{"compound": "CuAgAu3", "space_group": "#12", "method": "DFT-r2SCAN", "absorption cross section per unit volume of a small sphere in water from 400 to 700 nm [μm²/μm³]": 29, "absorption cross section per unit volume of a small sphere in water from 700 to 1350 nm [μm²/μm³]": 1.8}
{"compound": "ordered SrPt3Sn0.5Si0.5", "space_group": "#12", "method": "DFT-r2SCAN", "absorption cross section per unit volume of a small sphere in water from 400 to 700 nm [μm²/μm³]": 17, "absorption cross section per unit volume of a small sphere in water from 700 to 1350 nm [μm²/μm³]": 5.8}
{"compound": "NbCd3", "space_group": "#221", "method": "DFT-r2SCAN", "absorption cross section per unit volume of a small sphere in water from 400 to 700 nm [μm²/μm³]": 14, "absorption cross section per unit volume of a small sphere in water from 700 to 1350 nm [μm²/μm³]": 7.6}
{"compound": "La2Ga2Te", "space_group": "#166", "method": "r²SCAN+rVV10", "absorption cross section per unit volume of a small sphere in water from 400 to 700 nm [μm²/μm³]": 16, "absorption cross section per unit volume of a small sphere in water from 700 to 1350 nm [μm²/μm³]": 4.7}
{"compound": "NiSi", "space_group": "Pmmn", "method": "DFT-r2SCAN", "absorption cross section per unit volume of a small sphere in water from 400 to 700 nm [μm²/μm³]": 13, "absorption cross section per unit volume of a small sphere in water from 700 to 1350 nm [μm²/μm³]": 5.6}
{"compound": "SrCa2YS4", "space_group": "P2/m", "method": "DFT-r2SCAN", "absorption cross section per unit volume of a small sphere in water from 400 to 700 nm [μm²/μm³]": 2.7, "absorption cross section per unit volume of a small sphere in water from 700 to 1350 nm [μm²/μm³]": 29}
{"compound": "TaMo6", "space_group": "#148", "method": "DFT-r2SCAN", "absorption cross section per unit volume of a small sphere in water from 400 to 700 nm [μm²/μm³]": 9.7, "absorption cross section per unit volume of a small sphere in water from 700 to 1350 nm [μm²/μm³]": 3.9}
{"compound": "La2Ag6Zn", "space_group": "P-3m1", "method": "DFT-r2SCAN", "absorption cross section per unit volume of a small sphere in water from 400 to 700 nm [μm²/μm³]": 29, "absorption cross section per unit volume of a small sphere in water from 700 to 1350 nm [μm²/μm³]": 4.3}
{"compound": "Er5Mg24", "space_group": "#217", "method": "DFT-r2SCAN", "absorption cross section per unit volume of a small sphere in water from 400 to 700 nm [μm²/μm³]": 14, "absorption cross section per unit volume of a small sphere in water from 700 to 1350 nm [μm²/μm³]": 3.4}
{"compound": "CaPd3Al", "space_group": "#8", "method": "DFT-r2SCAN", "absorption cross section per unit volume of a small sphere in water from 400 to 700 nm [μm²/μm³]": 22, "absorption cross section per unit volume of a small sphere in water from 700 to 1350 nm [μm²/μm³]": 5.5}
{"compound": "SrY2Mg3", "space_group": "#123", "method": "DFT-r2SCAN", "absorption cross section per unit volume of a small sphere in water from 400 to 700 nm [μm²/μm³]": 25, "absorption cross section per unit volume of a small sphere in water from 700 to 1350 nm [μm²/μm³]": 7.9}
{"compound": "SrPd4In", "space_group": "#216", "method": "DFT-r2SCAN", "absorption cross section per unit volume of a small sphere in water from 400 to 700 nm [μm²/μm³]": 19, "absorption cross section per unit volume of a small sphere in water from 700 to 1350 nm [μm²/μm³]": 4.0}